formula, method, remark, thermochemical reaction threshold ΔE(0 K) [eV]
dissociative electron attachment to gas-phase SnFI yielding I⁻ and SnF, r2SCAN-D4//ωB97X-D3(BJ), not checked against measurements, -0.14